Relaxed structures from a DFT study of W on Si's site near the interface of Si4O5N2 on Si(001)

They can include metastable forms and reference structures, such as a clean host or a free molecule. Learned potentials proposed many of the starting structures, and made any amorphous part.

A periodic cell (H6N22O54Si153W, charge -1, net moment 1 μB), relaxed in HSE06:
236
Lattice="11.5491 0 0 0 11.5491 0 -0.5436 -0.5228 28.8671" pbc="T T T"
O 10.884 7.423 0.195
O 0.55 11.296 0.162
O 3.385 11.28 0.369
Si 2.1 3.672 0.568
O 5.087 6.047 0.607
Si 4.544 7.571 0.679
Si 5.022 11.236 0.661
Si 5.136 3.315 0.806
Si 9.232 3.912 0.799
Si 2.244 7.64 1.057
Si 9.45 7.601 1.068
Si 1.904 11.356 1.101
Si 9.603 1.758 1.808
O 5.54 8.065 1.867
Si 5.408 5.259 2.05
Si 9.43 9.757 1.992
Si 5.488 1.486 2.119
Si 1.765 5.571 2.056
Si 1.829 1.881 2.152
Si 9.29 5.664 2.316
Si 1.749 9.465 2.417
Si 5.559 9.644 2.354
Si 7.595 1.669 3.245
Si 11.375 1.842 3.406
Si 3.608 5.58 3.537
Si 7.31 5.621 3.486
Si 11.36 5.583 3.451
Si 11.227 9.445 3.5
Si 7.619 9.551 3.486
Si 3.673 1.738 3.591
Si 3.654 9.566 3.74
Si 7.493 3.616 4.722
Si 11.369 3.697 4.846
Si 11.343 7.519 4.833
Si 7.418 7.582 4.814
Si 7.555 11.444 4.827
Si 11.354 11.426 4.776
Si 3.686 3.68 4.91
Si 3.669 7.527 4.905
Si 3.62 -0.088 5.033
Si 9.465 -0.102 6.185
Si 1.733 3.678 6.233
Si 5.636 3.652 6.21
Si 9.408 3.69 6.157
Si 1.71 7.529 6.211
Si 9.388 7.517 6.155
Si 1.652 11.432 6.248
Si 5.631 11.43 6.221
Si 5.58 7.54 6.259
Si 9.415 5.615 7.547
Si 1.701 9.478 7.541
Si 9.433 9.479 7.506
Si 1.713 1.775 7.609
Si 5.609 1.76 7.601
Si 9.445 1.787 7.569
Si 1.739 5.617 7.587
Si 5.62 5.594 7.576
Si 5.589 9.493 7.571
Si 3.665 1.748 8.925
Si 7.528 1.755 8.941
Si 3.681 5.608 8.937
Si 7.526 5.619 8.948
Si 11.348 5.618 8.931
Si 3.631 9.498 8.888
Si 7.529 9.493 8.906
Si 11.346 9.486 8.901
Si 11.356 1.775 8.957
Si -0.177 -0.165 10.311
Si 3.651 -0.168 10.294
Si 7.522 -0.162 10.319
Si -0.175 3.687 10.298
Si 3.675 3.661 10.276
Si 7.52 3.674 10.275
Si -0.174 7.583 10.265
Si 3.657 7.588 10.254
Si 7.529 7.579 10.27
Si 1.766 3.648 11.645
Si 9.436 3.637 11.615
Si 5.6 3.675 11.626
Si 9.462 7.603 11.619
Si 5.584 7.656 11.601
Si 1.758 -0.173 11.692
Si 5.566 -0.164 11.661
Si 9.456 -0.158 11.681
Si 1.746 7.554 11.651
Si 9.487 5.611 12.832
Si 5.545 5.689 12.833
Si 5.573 1.754 13.013
Si 1.761 5.583 12.959
Si 1.749 1.75 13.065
Si 9.449 1.757 13.053
Si 1.808 9.456 13.076
Si 5.623 9.517 13.104
Si 9.454 9.489 13.069
Si 7.521 5.771 14.027
Si -0.208 5.435 14.24
Si 3.708 5.665 14.295
Si -0.18 1.706 14.438
Si 7.49 1.721 14.378
Si 3.687 1.806 14.428
Si -0.146 9.413 14.393
Si 3.723 9.45 14.519
Si 7.564 9.619 14.509
Si 7.347 3.859 15.277
Si -0.112 7.356 15.522
Si 7.544 7.537 15.578
Si 3.631 3.803 15.733
Si -0.17 -0.241 15.8
Si 3.755 -0.106 15.804
Si -0.251 3.613 15.825
Si 3.759 7.459 15.857
Si 7.637 -0.018 16.049
Si 9.085 3.859 16.741
Si 5.642 4.44 16.787
Si 9.5 7.07 16.765
Si 5.805 6.79 16.945
Si 1.712 6.86 16.901
Si 1.767 0.194 16.999
H 1.745 1.693 16.985
Si 1.724 4.362 17.045
Si 5.596 -0.043 17.304
N 9.309 5.422 17.417
Si 9.699 -0.045 17.467
O 8.319 2.749 17.758
O 1.425 7.813 18.212
O 5.382 10.112 18.202
O 6.059 3.94 18.331
N 5.67 1.34 18.418
N 9.78 7.633 18.397
O 9.479 10.228 18.442
O 10.265 1.096 18.535
O 2.005 3.708 18.533
O 6.316 6.972 18.5
Si 6.921 2.591 18.591
Si 9.721 6.013 18.947
Si 1.875 -0.05 19.328
Si 9.405 8.935 19.406
O 11.149 5.458 19.467
Si 4.454 9.942 19.547
N 3.586 -0.103 19.602
O 3.45 8.664 19.561
Si 1.844 8.363 19.663
Si 4.567 1.32 19.783
N 1.077 1.486 19.927
Si 7.163 7.069 19.883
Si 10.903 1.307 20.03
Si 1.949 3.04 20.013
N 7.822 8.672 20.012
N 1.215 9.983 19.988
O 7.431 2.31 20.09
N 8.513 5.942 20.128
N 3.51 2.523 20.556
O 1.384 7.104 20.666
O 10.41 9.024 20.726
O 7.586 -0.301 20.823
Si 0.469 5.707 20.822
O 5.439 9.716 20.805
O 10.672 -0.016 20.92
O 10.175 2.485 20.876
H 6.162 6.843 20.927
O 1.349 4.296 20.951
Si 7.041 9.746 21.074
Si -0.045 10.17 21.144
Si 7.08 1.191 21.23
N 5.399 1.168 21.328
Si 9.044 5.667 21.736
N 10.78 5.874 22.04
H 2.932 0.525 22.071
Si 3.911 1.615 22.061
Si 9.289 2.692 22.242
O 8.653 4.168 22.193
O 8.037 1.67 22.441
O 8.114 6.709 22.551
O 7.335 9.271 22.602
O 0.663 10.287 22.603
Si 7.253 7.824 23.331
O 5.668 7.44 23.381
O 10.236 2.52 23.53
O 3.998 2.042 23.627
Si 10.978 6.178 23.738
H 1.164 4.648 23.87
O 10.837 7.766 24.046
Si 1.084 10.85 24.093
O 2.567 -0.063 24.348
O 3.264 8.104 24.347
O 0.086 0.514 24.418
H 7.101 4.421 24.368
N 0.857 5.477 24.361
O 9.648 5.57 24.458
Si 4.742 7.532 24.709
Si 10.606 1.661 24.843
Si 3.628 1.047 24.905
N 7.861 7.775 24.927
N 0.92 9.492 25.106
N 7.144 4.985 25.203
Si 10.934 8.774 25.32
O 9.819 9.941 25.317
O 4.949 0.285 25.436
O 4.644 6.053 25.397
Si 8.414 6.122 25.357
O 9.301 0.966 25.499
Si 2.235 8.516 25.554
N 5.407 8.645 25.835
O -0.208 2.684 25.879
Si 1.337 5.581 26.027
Si 7.09 8.866 26.041
N 7.312 10.593 25.994
O 3.075 1.99 26.094
Si 8.954 11.054 26.137
Si 5.774 5.183 26.203
O 1.851 7.102 26.23
O 2.488 4.487 26.378
O 2.997 9.41 26.649
Si 5.971 -0.062 26.671
O 10.886 7.942 26.692
N 5.14 3.704 26.81
Si 3.442 3.325 26.984
N 8.892 6.192 26.976
N 0.034 5.303 27.098
Si 4.483 9.124 27.191
O 6.496 1.327 27.318
O 6.325 6.057 27.46
Si 10.478 6.562 27.476
O 7.472 8.415 27.547
W -0.293 3.344 27.636
O 9.332 11.024 27.701
N 5.149 10.549 27.895
Si 6.115 2.784 27.961
Si 7.654 6.844 27.988
O 10.818 1.55 28.205
O 4.373 7.925 28.251
O 7.524 3.406 28.491
H 1.195 7.319 28.557
N 3.135 3.01 28.669
Si 10.236 0.183 28.841
O 10.021 3.939 28.815

A periodic cell (H6N22O54Si153W, charge -2, net moment 2 μB), relaxed in HSE06:
236
Lattice="11.5491 0 0 0 11.5491 0 -0.5436 -0.5228 28.8671" pbc="T T T"
O 10.678 4.424 0.153
O 10.889 7.436 0.202
O 0.554 11.327 0.157
O 3.385 11.289 0.377
Si 2.056 3.686 0.519
O 5.104 6.061 0.623
Si 4.542 7.579 0.694
Si 5.02 11.252 0.667
Si 5.139 3.332 0.811
Si 9.29 3.906 0.807
Si 2.242 7.63 1.076
Si 9.456 7.587 1.079
Si 1.898 11.382 1.104
Si 9.598 1.747 1.802
O 5.538 8.081 1.878
Si 9.422 9.746 2.002
Si 5.487 1.501 2.126
Si 1.826 1.912 2.144
Si 5.408 5.268 2.067
Si 1.77 5.552 2.065
Si 9.282 5.651 2.328
Si 1.744 9.476 2.409
Si 5.556 9.659 2.363
Si 7.6 1.665 3.246
Si 11.371 1.841 3.397
Si 3.601 5.597 3.546
Si 7.308 5.634 3.5
Si 11.359 5.593 3.453
Si 11.226 9.447 3.505
Si 7.615 9.553 3.5
Si 3.662 1.746 3.588
Si 3.644 9.576 3.743
Si 7.491 3.618 4.72
Si 11.366 3.699 4.84
Si 11.342 7.521 4.84
Si 7.41 7.588 4.83
Si 7.549 11.45 4.836
Si 11.352 11.433 4.775
Si 3.686 3.688 4.91
Si 3.67 7.538 4.914
Si 3.617 -0.076 5.035
Si 1.648 -0.114 6.249
Si 9.463 -0.1 6.187
Si 1.729 3.681 6.229
Si 5.634 3.655 6.21
Si 9.407 3.693 6.155
Si 1.708 7.535 6.216
Si 9.387 7.525 6.161
Si 5.626 11.432 6.227
Si 5.574 7.55 6.273
Si 9.412 5.617 7.546
Si 1.699 9.483 7.546
Si 9.43 9.484 7.511
Si 1.71 1.779 7.609
Si 5.605 1.763 7.603
Si 9.443 1.791 7.57
Si 1.736 5.618 7.586
Si 5.616 5.596 7.578
Si 5.585 9.5 7.583
Si 3.661 1.749 8.927
Si 7.526 1.756 8.941
Si 3.677 5.607 8.939
Si 7.523 5.62 8.948
Si 11.345 5.62 8.93
Si 3.626 9.501 8.895
Si 7.527 9.497 8.912
Si 11.344 9.489 8.904
Si 11.354 1.777 8.957
Si -0.181 -0.162 10.313
Si 3.647 -0.165 10.298
Si 7.52 -0.159 10.323
Si -0.178 3.688 10.298
Si 3.671 3.66 10.278
Si 7.517 3.675 10.274
Si -0.178 7.584 10.265
Si 3.653 7.587 10.255
Si 7.526 7.58 10.271
Si 1.762 3.647 11.646
Si 9.432 3.638 11.614
Si 5.597 3.675 11.626
Si 9.459 7.603 11.619
Si 5.581 7.655 11.601
Si 1.754 -0.172 11.694
Si 5.563 -0.163 11.663
Si 9.453 -0.157 11.683
Si 1.742 7.553 11.651
Si 9.484 5.61 12.831
Si 5.542 5.688 12.833
Si 5.57 1.754 13.014
Si 1.757 5.583 12.96
Si 1.744 1.749 13.067
Si 9.445 1.758 13.053
Si 1.804 9.454 13.076
Si 5.62 9.515 13.104
Si 9.45 9.487 13.068
Si 7.519 5.771 14.027
Si -0.212 5.432 14.24
Si 3.706 5.664 14.294
Si -0.185 1.704 14.439
Si 7.486 1.72 14.379
Si 3.684 1.805 14.428
Si -0.15 9.409 14.392
Si 3.719 9.447 14.518
Si 7.561 9.616 14.509
Si 7.344 3.859 15.277
Si -0.116 7.352 15.521
Si 7.543 7.535 15.579
Si 3.628 3.8 15.73
Si -0.176 -0.245 15.798
Si 3.75 -0.109 15.801
Si -0.256 3.61 15.825
Si 3.758 7.456 15.857
Si 7.632 -0.021 16.047
Si 9.08 3.857 16.742
Si 5.637 4.44 16.784
Si 9.498 7.065 16.768
Si 5.804 6.789 16.948
Si 1.71 6.854 16.897
Si 1.762 0.193 16.994
H 1.739 1.692 16.976
Si 1.72 4.357 17.043
Si 5.59 -0.047 17.301
N 9.307 5.418 17.419
Si 9.694 -0.052 17.465
O 8.311 2.744 17.754
O 1.425 7.806 18.207
O 5.378 10.107 18.199
O 6.052 3.938 18.326
N 5.66 1.338 18.41
N 9.781 7.629 18.397
O 9.473 10.22 18.436
O 10.263 1.086 18.531
O 2.005 3.701 18.528
O 6.318 6.966 18.501
Si 6.912 2.586 18.585
Si 9.72 6.009 18.951
Si 1.87 -0.055 19.322
Si 9.403 8.93 19.407
O 11.15 5.457 19.468
Si 4.452 9.937 19.546
N 3.581 -0.11 19.595
O 3.45 8.658 19.557
Si 1.843 8.357 19.659
Si 4.558 1.314 19.78
N 1.071 1.481 19.92
Si 7.165 7.063 19.889
Si 10.898 1.299 20.029
Si 1.944 3.035 20.011
N 7.82 8.668 20.01
N 1.209 9.976 19.969
O 7.418 2.305 20.082
N 8.514 5.939 20.13
N 3.505 2.517 20.552
O 1.384 7.1 20.661
O 10.411 9.018 20.722
O 7.581 -0.304 20.812
Si 0.466 5.702 20.828
O 5.439 9.71 20.801
O 10.676 -0.026 20.918
O 10.155 2.476 20.858
O 1.345 4.29 20.944
H 6.157 6.837 20.927
Si 7.041 9.742 21.076
Si -0.038 10.161 21.141
Si 7.071 1.185 21.224
N 5.39 1.157 21.32
Si 9.045 5.666 21.745
N 10.78 5.873 22.043
H 2.925 0.521 22.065
Si 3.906 1.608 22.062
Si 9.28 2.687 22.236
O 8.646 4.165 22.18
O 8.02 1.671 22.433
O 8.113 6.719 22.54
O 7.34 9.273 22.601
O 0.697 10.259 22.582
Si 7.259 7.826 23.341
O 5.673 7.452 23.381
O 10.228 2.503 23.504
O 4.005 2.036 23.622
Si 10.988 6.173 23.748
H 1.065 4.566 23.942
O 10.854 7.759 24.056
Si 1.084 10.848 24.08
O 2.561 -0.05 24.345
O 0.052 0.484 24.344
O 3.282 8.124 24.339
H 7.125 4.391 24.397
N 0.871 5.471 24.352
O 9.641 5.569 24.44
Si 4.752 7.538 24.715
Si 10.622 1.66 24.834
Si 3.629 1.051 24.913
N 7.865 7.772 24.933
N 0.925 9.498 25.1
N 7.15 4.987 25.209
Si 10.942 8.775 25.329
O 9.816 9.929 25.302
O 4.949 0.28 25.436
O 4.659 6.059 25.395
Si 8.423 6.118 25.366
O 9.31 0.951 25.482
Si 2.246 8.531 25.546
O -0.169 2.679 25.802
N 5.414 8.645 25.847
Si 1.356 5.589 26.026
N 7.312 10.594 25.991
O 3.091 2.002 26.094
Si 7.097 8.868 26.051
Si 8.961 11.05 26.132
Si 5.78 5.183 26.212
O 1.865 7.115 26.205
O 2.532 4.518 26.362
O 3.006 9.422 26.645
Si 5.975 -0.058 26.675
O 10.893 7.959 26.705
N 5.151 3.709 26.825
Si 3.441 3.335 26.999
N 8.91 6.193 26.98
N 0.062 5.333 27.092
Si 4.486 9.129 27.201
O 6.492 1.331 27.323
O 6.336 6.067 27.46
Si 10.499 6.564 27.484
W -0.25 3.358 27.617
O 7.485 8.415 27.552
O 9.326 10.972 27.698
N 5.152 10.554 27.903
Si 6.144 2.796 27.977
Si 7.67 6.842 27.993
O 10.726 1.545 28.103
O 4.365 7.932 28.261
O 7.57 3.396 28.486
H 1.211 7.317 28.57
N 3.142 3.024 28.683
Si 10.231 0.202 28.799

A periodic cell (H6N22O54Si153W, charge -3, net moment 1 μB), relaxed in HSE06:
236
Lattice="11.5491 0 0 0 11.5491 0 -0.5436 -0.5228 28.8671" pbc="T T T"
O 0.556 11.331 0.149
O 10.678 4.421 0.151
O 10.889 7.434 0.201
O 3.384 11.29 0.369
Si 2.054 3.687 0.52
O 5.102 6.06 0.618
Si 4.541 7.578 0.691
Si 5.019 11.252 0.668
Si 5.138 3.332 0.812
Si 9.289 3.905 0.809
Si 2.242 7.63 1.075
Si 9.457 7.588 1.082
Si 1.898 11.383 1.101
Si 9.597 1.747 1.804
O 5.545 8.084 1.865
Si 9.423 9.748 1.999
Si 5.487 1.501 2.124
Si 1.826 1.911 2.143
Si 5.408 5.269 2.066
Si 1.769 5.552 2.065
Si 9.281 5.651 2.327
Si 1.744 9.478 2.406
Si 5.556 9.659 2.361
Si 7.599 1.665 3.246
Si 11.372 1.84 3.398
Si 3.601 5.596 3.546
Si 7.307 5.634 3.499
Si 11.357 5.592 3.453
Si 11.226 9.447 3.503
Si 7.615 9.554 3.498
Si 3.662 1.745 3.588
Si 3.644 9.575 3.739
Si 7.489 3.618 4.721
Si 11.364 3.698 4.84
Si 11.341 7.521 4.84
Si 7.41 7.589 4.829
Si 7.55 11.449 4.836
Si 11.354 11.431 4.776
Si 3.686 3.688 4.911
Si 3.669 7.537 4.914
Si 3.619 -0.079 5.034
Si 9.464 -0.101 6.188
Si 1.728 3.68 6.228
Si 5.633 3.655 6.211
Si 9.404 3.693 6.154
Si 1.708 7.535 6.217
Si 9.387 7.524 6.161
Si 5.627 11.431 6.227
Si 5.574 7.549 6.272
Si 1.65 11.432 6.25
Si 9.412 5.617 7.545
Si 1.702 9.481 7.548
Si 9.431 9.484 7.511
Si 1.71 1.778 7.607
Si 5.603 1.763 7.602
Si 9.441 1.791 7.567
Si 1.735 5.617 7.584
Si 5.615 5.595 7.577
Si 5.586 9.499 7.582
Si 3.659 1.747 8.928
Si 7.525 1.754 8.941
Si 3.676 5.606 8.939
Si 7.522 5.62 8.949
Si 11.345 5.619 8.931
Si 3.629 9.499 8.899
Si 7.528 9.497 8.913
Si 11.344 9.489 8.907
Si 11.352 1.777 8.956
Si -0.182 -0.159 10.316
Si 3.648 -0.166 10.302
Si 7.52 -0.161 10.325
Si -0.177 3.688 10.3
Si 3.67 3.659 10.279
Si 7.517 3.675 10.275
Si -0.177 7.583 10.267
Si 3.654 7.583 10.259
Si 7.527 7.58 10.272
Si 1.762 3.646 11.645
Si 9.432 3.636 11.614
Si 5.597 3.675 11.623
Si 1.744 7.551 11.648
Si 9.46 7.604 11.617
Si 5.583 7.654 11.6
Si 1.753 -0.172 11.695
Si 5.564 -0.167 11.665
Si 9.452 -0.158 11.685
Si 9.486 5.611 12.829
Si 5.545 5.685 12.832
Si 5.569 1.755 13.012
Si 1.758 5.584 12.958
Si 1.747 1.749 13.069
Si 9.445 1.756 13.057
Si 1.806 9.451 13.071
Si 5.619 9.513 13.107
Si 9.448 9.487 13.073
Si 7.52 5.768 14.03
Si -0.208 5.434 14.242
Si 3.707 5.664 14.296
Si -0.185 1.706 14.443
Si 7.485 1.721 14.382
Si 3.688 1.806 14.431
Si -0.147 9.408 14.394
Si 3.714 9.445 14.52
Si 7.56 9.613 14.518
Si 7.34 3.859 15.282
Si -0.116 7.353 15.524
Si 7.537 7.529 15.581
Si 3.63 3.8 15.733
Si -0.18 -0.244 15.797
Si 3.752 -0.11 15.801
Si -0.252 3.616 15.826
Si 3.754 7.457 15.859
Si 7.636 -0.026 16.045
Si 9.083 3.856 16.74
Si 5.638 4.441 16.787
Si 9.495 7.069 16.762
Si 1.709 6.849 16.892
Si 5.801 6.783 16.945
Si 1.761 0.196 16.99
H 1.73 1.694 16.994
Si 1.72 4.365 17.036
Si 5.594 -0.049 17.297
N 9.305 5.419 17.421
Si 9.694 -0.049 17.462
O 8.316 2.749 17.766
O 1.425 7.806 18.209
O 5.383 10.111 18.209
O 6.049 3.936 18.336
N 5.664 1.334 18.417
N 9.778 7.63 18.399
O 9.478 10.227 18.448
O 10.261 1.086 18.539
O 2.002 3.707 18.529
O 6.315 6.97 18.504
Si 6.913 2.588 18.586
Si 9.719 6.011 18.946
Si 1.87 -0.054 19.315
Si 9.405 8.932 19.405
O 11.146 5.457 19.473
Si 4.452 9.938 19.549
N 3.58 -0.11 19.604
O 3.45 8.659 19.567
Si 1.842 8.357 19.655
Si 4.56 1.314 19.778
N 1.072 1.482 19.925
Si 7.165 7.066 19.883
Si 10.899 1.3 20.031
Si 1.944 3.037 20.005
N 7.822 8.671 20.014
N 1.209 9.977 19.969
O 7.416 2.307 20.089
N 8.514 5.942 20.131
N 3.505 2.519 20.552
O 1.383 7.101 20.665
O 10.41 9.019 20.726
O 7.581 -0.303 20.822
Si 0.467 5.704 20.826
O 5.438 9.711 20.809
O 10.681 -0.022 20.929
O 10.156 2.477 20.863
O 1.346 4.291 20.948
H 6.165 6.841 20.93
Si 7.04 9.742 21.076
Si -0.037 10.161 21.139
Si 7.068 1.188 21.225
N 5.388 1.157 21.324
Si 9.046 5.667 21.741
N 10.781 5.873 22.044
H 2.92 0.525 22.067
Si 3.902 1.609 22.058
Si 9.278 2.687 22.235
O 8.647 4.166 22.183
O 8.016 1.674 22.437
O 8.117 6.715 22.548
O 7.34 9.272 22.604
O 0.699 10.254 22.583
Si 7.261 7.825 23.339
O 5.674 7.448 23.382
O 10.225 2.503 23.506
O 4.001 2.038 23.621
Si 10.988 6.171 23.747
H 1.077 4.574 23.932
O 10.853 7.758 24.058
Si 1.083 10.846 24.077
O 2.56 -0.051 24.347
O 0.05 0.48 24.343
O 3.282 8.122 24.338
H 7.126 4.395 24.394
N 0.874 5.473 24.35
O 9.645 5.568 24.447
Si 4.753 7.537 24.714
Si 10.623 1.66 24.833
Si 3.628 1.052 24.91
N 7.864 7.772 24.933
N 0.925 9.496 25.1
N 7.151 4.987 25.209
Si 10.942 8.774 25.329
O 9.816 9.928 25.304
O 4.949 0.281 25.432
O 4.661 6.058 25.395
Si 8.424 6.118 25.367
O 9.311 0.95 25.481
Si 2.246 8.529 25.545
O -0.163 2.677 25.798
N 5.414 8.645 25.844
Si 1.355 5.587 26.025
Si 7.096 8.868 26.049
N 7.312 10.594 25.989
O 3.092 2.002 26.093
Si 8.961 11.05 26.133
Si 5.781 5.182 26.213
O 1.865 7.114 26.204
O 2.533 4.517 26.358
O 3.006 9.423 26.64
Si 5.973 -0.058 26.674
O 10.894 7.958 26.706
N 5.151 3.709 26.824
Si 3.44 3.335 27
N 8.909 6.195 26.98
N 0.061 5.332 27.089
Si 4.485 9.128 27.199
O 6.491 1.331 27.319
O 6.338 6.067 27.458
Si 10.5 6.562 27.485
W -0.251 3.354 27.617
O 7.484 8.416 27.551
O 9.324 10.971 27.698
N 5.152 10.553 27.899
Si 6.143 2.795 27.979
Si 7.671 6.843 27.996
O 10.72 1.542 28.093
O 4.361 7.927 28.252
O 7.57 3.394 28.483
H 1.213 7.314 28.567
N 3.141 3.024 28.681
Si 10.228 0.203 28.801

A periodic cell (H6N22O54Si154), relaxed in r2SCAN:
236
Lattice="11.5491 0 0 0 11.5491 0 -0.5436 -0.5228 28.8671" pbc="T T T"
O 0.552 11.32 0.146
O 10.897 7.316 0.161
O 3.387 11.321 0.333
Si 2.03 3.704 0.431
Si 9.308 3.894 0.601
O 5.112 6.036 0.574
Si 4.555 7.554 0.637
Si 5.024 11.259 0.612
Si 5.11 3.298 0.75
Si 9.453 7.418 0.957
Si 2.246 7.643 0.976
Si 1.911 11.414 1.069
Si 9.607 1.779 1.769
O 5.51 8.057 1.866
Si 5.405 5.23 2.01
Si 1.772 5.575 1.98
Si 5.483 1.494 2.092
Si 1.822 1.948 2.095
Si 9.321 5.531 2.294
Si 9.424 9.266 2.341
Si 1.816 9.479 2.339
Si 5.505 9.649 2.298
Si 7.59 1.71 3.211
Si 11.38 1.891 3.359
Si 7.316 5.607 3.426
Si 11.394 5.599 3.404
Si 3.602 5.591 3.49
Si 11.381 9.515 3.548
Si 3.658 1.771 3.55
Si 7.483 9.611 3.552
Si 3.654 9.591 3.743
Si 7.494 3.633 4.718
Si 7.553 -0.022 4.846
Si 11.357 -0.032 4.79
Si 11.377 3.725 4.833
Si 7.434 7.546 4.803
Si 11.34 7.501 4.827
Si 3.684 3.705 4.884
Si 3.672 7.532 4.873
Si 3.613 -0.044 5.009
Si 9.415 3.717 6.145
Si 5.614 -0.081 6.221
Si 9.466 -0.075 6.194
Si 1.74 3.704 6.221
Si 5.627 3.679 6.196
Si 9.393 7.546 6.156
Si 1.725 7.558 6.201
Si 5.572 7.564 6.244
Si 1.664 -0.081 6.252
Si 9.42 5.633 7.547
Si 1.701 9.506 7.537
Si 9.433 9.506 7.513
Si 1.715 1.81 7.614
Si 5.606 1.795 7.603
Si 9.448 1.821 7.574
Si 1.735 5.638 7.579
Si 5.627 5.616 7.567
Si 5.593 9.519 7.56
Si 3.666 1.778 8.932
Si 7.527 1.784 8.943
Si 3.682 5.641 8.931
Si 7.526 5.645 8.949
Si 11.352 5.643 8.935
Si 3.634 9.522 8.884
Si 7.525 9.518 8.91
Si 11.35 9.508 8.906
Si 11.359 1.802 8.963
Si -0.176 -0.14 10.317
Si 3.654 -0.144 10.295
Si 7.522 -0.135 10.324
Si -0.175 3.711 10.307
Si 3.676 3.692 10.28
Si 7.52 3.7 10.284
Si -0.173 7.605 10.274
Si 3.659 7.614 10.258
Si 7.53 7.603 10.276
Si 5.598 3.704 11.639
Si 9.436 3.661 11.628
Si 9.463 7.624 11.629
Si 5.585 7.678 11.611
Si 1.761 -0.152 11.698
Si 5.565 -0.14 11.669
Si 9.456 -0.136 11.688
Si 1.767 3.674 11.655
Si 1.748 7.577 11.661
Si 9.487 5.633 12.849
Si 5.544 5.715 12.854
Si 5.57 1.776 13.027
Si 1.761 5.606 12.974
Si 1.752 1.77 13.075
Si 9.451 1.777 13.066
Si 1.81 9.479 13.088
Si 5.623 9.54 13.116
Si 9.456 9.51 13.079
Si 7.523 5.792 14.051
Si -0.207 5.455 14.259
Si 3.704 5.69 14.319
Si 7.489 1.738 14.393
Si -0.145 9.435 14.408
Si -0.176 1.721 14.455
Si 3.683 1.825 14.45
Si 3.723 9.473 14.536
Si 7.566 9.639 14.521
Si 7.344 3.874 15.294
Si -0.111 7.379 15.538
Si 7.543 7.564 15.601
Si -0.166 -0.225 15.825
Si 3.753 -0.089 15.83
Si -0.246 3.628 15.844
Si 3.63 3.823 15.757
Si 3.749 7.486 15.886
Si 7.643 -0.004 16.067
Si 9.087 3.871 16.753
Si 5.644 4.453 16.817
Si 9.503 7.097 16.787
Si 1.699 6.894 16.943
Si 1.768 0.173 17.045
Si 5.798 6.809 16.961
H 1.746 1.672 17.055
Si 1.723 4.381 17.079
Si 5.606 -0.037 17.322
N 9.307 5.44 17.413
Si 9.706 -0.03 17.5
O 8.331 2.766 17.78
O 1.389 7.863 18.238
O 5.391 10.11 18.212
N 5.686 1.346 18.439
O 6.071 3.955 18.358
N 9.798 7.639 18.424
O 6.309 6.983 18.514
O 9.495 10.238 18.473
O 10.269 1.124 18.555
Si 6.936 2.601 18.622
O 2.015 3.7 18.552
Si 9.729 6.008 18.953
Si 1.878 -0.059 19.385
O 11.166 5.443 19.449
Si 9.413 8.938 19.437
N 3.597 -0.104 19.621
O 3.444 8.665 19.566
Si 4.46 9.936 19.56
Si 1.834 8.374 19.704
Si 4.581 1.319 19.806
Si 7.164 7.058 19.897
N 1.082 1.481 19.964
Si 1.959 3.033 20.038
N 7.826 8.662 20.026
Si 10.904 1.323 20.06
O 7.452 2.316 20.119
N 8.508 5.913 20.122
N 1.22 9.989 20.082
N 3.522 2.52 20.579
O 1.385 7.093 20.681
O 7.598 -0.304 20.821
Si 0.471 5.692 20.82
O 10.401 9.025 20.773
O 5.444 9.706 20.82
O 10.637 -0.009 20.926
O 10.2 2.506 20.921
H 6.162 6.826 20.936
O 1.354 4.288 20.968
Si 7.048 9.744 21.084
Si -0.074 10.19 21.209
Si 7.105 1.188 21.257
N 5.418 1.166 21.356
Si 9.036 5.635 21.733
N 10.769 5.853 22.018
H 2.947 0.51 22.087
Si 3.921 1.605 22.082
O 8.65 4.146 22.232
Si 9.323 2.68 22.304
O 8.072 1.643 22.473
O 8.113 6.692 22.541
O 7.348 9.271 22.616
O 0.557 10.362 22.699
Si 7.255 7.81 23.319
O 5.663 7.436 23.359
O 10.278 2.508 23.589
O 3.984 2.028 23.653
Si 10.985 6.153 23.709
H 1.096 4.569 23.844
O 10.847 7.745 24.018
Si 1.042 10.872 24.193
H 7.089 4.383 24.306
N 0.859 5.435 24.314
O 3.244 8.093 24.343
O 2.573 -0.123 24.363
O 9.656 5.541 24.434
O 0.143 0.581 24.652
Si 4.727 7.52 24.678
Si 3.622 0.999 24.904
N 7.863 7.738 24.919
Si 10.607 1.736 24.985
N 7.124 4.95 25.141
N 0.897 9.465 25.157
Si 8.408 6.069 25.314
Si 10.923 8.714 25.325
O 9.818 9.897 25.338
O 4.968 0.253 25.407
O 4.622 6.036 25.361
O 9.271 0.959 25.505
Si 2.208 8.462 25.562
N 5.411 8.627 25.81
O -0.388 2.841 26.025
Si 1.308 5.492 25.992
Si 7.097 8.837 26.02
N 7.324 10.56 25.994
O 3.062 1.902 26.122
Si 5.749 5.141 26.136
Si 8.96 11.041 26.121
O 1.817 7.03 26.206
O 2.503 4.431 26.292
Si 5.986 -0.083 26.64
O 10.862 7.816 26.663
O 2.98 9.337 26.677
N 5.122 3.661 26.751
Si 3.423 3.28 26.935
N 8.877 6.106 26.944
N 0.061 5.157 27.106
Si 4.49 9.101 27.163
O 6.516 1.3 27.305
O 6.296 6.016 27.407
Si 10.495 6.4 27.428
O 7.474 8.372 27.539
Si -0.278 3.324 27.635
O 9.344 11.034 27.7
Si 6.092 2.76 27.908
Si 7.634 6.782 27.902
N 5.151 10.536 27.869
O 10.905 1.62 28.115
O 4.446 7.908 28.239
O 7.47 3.424 28.461
O 9.992 3.857 28.549
H 1.177 7.393 28.497
N 3.112 3.02 28.635
Si 10.313 0.28 28.717
